Simulation summary

a bilayer of PtSSe (Se-Pt-S from the bottom) on GaS sliding from AbbA BaC to AbbA CbA stacking, sites lettered from the bottom, anions in capitals, strained to a common lattice by rev-vdW-DF2 (remark: not checked against measurements; sensitive to the choice of valence shells) => interlayer binding energy (in AbbA BaC stacking) 16.41 meV/Å², sliding barrier (out of AbbA BaC stacking) 14.07 meV per unit cell, sliding barrier per area (out of AbbA BaC stacking) 1.244 meV/Å², sliding barrier (out of AbbA CbA stacking) 13.66 meV per unit cell, peak interlayer shear stress (out of AbbA BaC stacking) 284 MPa
amorphous ternary oxide containing gallium and zinc in a mole ratio of 1 to 2, Zn atom (bonded to 4 O; 3.64 Å from the defect) at an O vacancy (charge 0; the missing O was bonded to 1 Ga and 2 Zn; nearest metals Zn at 1.3 Å, Ga at 1.6 Å, Zn at 2.2 Å, Zn at 3.4 Å and Ga at 3.4 Å) by LAK on r2SCAN geometries (remark: such values missed their lab check; a learned potential made the glass; the sign means little, as η is near 1) => quadrupole coupling C_Q of ⁶⁷Zn 18.2 MHz
the reaction Ir(hfac)(CO)2* → Ir(CO)2* + hfac* on Ir(211) precovered with 2.2 Si per nm², 1.82 nm² cell, hfac: hexafluoroacetylacetonate by rev-vdW-DF2 (remark: the barrier may be too high, as the path starts above the reactants' lowest state; the saddle has no imaginary mode on a rigid slab) => Ir-O distance in the transition state (breaking bond) 2.48 Å, net Bader charge on the adsorbate in the transition state -2.27 e, zero-point correction to the forward barrier -0.05 eV
2H-MoTe2 (P63/mmc), interstitial Fe by r2SCAN+rVV10 with HSE06 band edges (remark: a lower state may be missing; less sure for a partly filled d or f shell) => transition level above valence band (+1/0) 0.63 eV, transition level below conduction band (+1/0) 0.56 eV
cubic BN, diffusion of the Sc_B-v_B complex, path: the lowest for long-range travel, charge -3 by DFT-r2SCAN (remark: not checked against measurements) => lowest principal value of the saddle's elastic dipole less the ground state's orientation average (positive if it expands the crystal) -22.9 eV, middle principal value of the saddle's elastic dipole less the ground state's orientation average (positive if it expands the crystal) 1.7 eV, highest principal value of the saddle's elastic dipole less the ground state's orientation average (positive if it expands the crystal) 23.7 eV
TiSi (Pnma), vacancy-mediated rhenium diffusion, on the Ti site, paired with a V_Ti, axes b < c < a by optB86b-vdW on r2SCAN geometries (remark: not checked against measurements) => solute-vacancy binding energy (positive if they attract) 0.43 eV
single-layer AlInSe2Te with the α-In2Se3 structure, layer sequence Se–Al–Te–In–Se from the bottom, the polar form is the one with its fourfold metal below, second-lowest form kept from a search in a 2×2 cell, on the polar form's lattice, space group P1 by r2SCAN+rVV10 (remark: not checked against measurements; only roughly relaxed, and may have returned to the polar or another known form) => energy relative to the polar form -10.00 meV per 5-atom cell, magnitude of the electrostatic potential step across it 0.28 V, thickness between its outer atomic planes 7.52 Å
Al(CH3)3F(a) → Al(CH3)3(a) + F(a) on Al-terminated Al3Ta(110) predosed to a coverage of 8.6 C atoms/nm², 1.4 nm² of surface per periodic cell by harmonic transition-state theory on r2SCAN+rVV10//rev-vdW-DF2 (remark: the same calculation in rev-vdW-DF2 missed its lab check on clean surfaces' barriers; the surface itself rearranges; the layer rearranges into a lower form than its reference; the layer has a lower arrangement that the search missed; counts from the reactant's rearranged layer; may include a further rebuilding of the surface; further bonds break past the saddle) => log10 of the forward rate constant in s⁻¹ (200 °C) 2.5, log10 of the forward rate constant in s⁻¹ (300 °C) 4.6, log10 of the forward rate constant in s⁻¹ (400 °C) 6.1
wurtzite AlN, sulfur-zinc pair (SN–ZnAl), charge +1, spin 1/2, about Cs symmetry, nucleus: S with 3 Al at 2.19 to 2.27 Å and 1 Zn at 2.23 Å, part of the defect, 3.22 Å from the atom with the most spin by DFT-HSE06 (remark: the isotropic part lacks core polarization) => isotropic ³³S hyperfine coupling a 3.05 MHz, axial ³³S hyperfine coupling b (A∥ = a + 2b) 5.55 MHz
amorphous ternary oxide containing indium and zinc in a mole ratio of 1 to 1, Zn atom (bonded to 6 O at 2.05 to 2.25 Å), pristine, quenched model 6 by r2SCAN with semicore states (remark: such values missed their lab check; a learned potential made the glass) => quadrupole coupling C_Q of ⁶⁷Zn -7.7 MHz
Al2Pt (Fm-3m), La solute, chemical potentials bounded by the elemental phases or spontaneous vacancy formation, competing compounds not considered by RPBE on r2SCAN geometries (remark: the same calculation in r2SCAN missed its lab check; may not be converged with the cell's size; this route is in doubt) => equilibrium activation energy of diffusion by Al vacancies, from its most stable site (Pt-rich) 0.84 eV, equilibrium activation energy of diffusion by Al vacancies, from its most stable site (Al-rich) 2.62 eV
tetragonal TiSrO3 (I4/mcm), silver-for-titanium substitution (AgTi), charge -1, spin 1, about C1 symmetry, nucleus: O with 2 Ti at 1.93 to 1.98 Å and 2 Sr at 2.61 to 2.67 Å, 5.85 Å from the atom with the most spin, mean of 2 alike by r2SCAN on HSE06 geometries (remark: some of the distortion may be the host's own; in a test radical the isotropic part was over 25% off the all-electron value) => isotropic ¹⁷O hyperfine coupling a -3.30 MHz, axial ¹⁷O hyperfine coupling b (A∥ = a + 2b) -1.18 MHz